{"compound": "surface reaction of acac ligands with adsorbed N₂H₄ to adsorbed Hacac and NH₂NH on Ir(100)", "system": "Hacac: acetylacetone (enol), acac: acetylacetonate", "method": "RPBE//rev-vdW-DF2", "remark": "not checked against measurements", "reaction energy (each species adsorbed separately) [eV]": -0.09}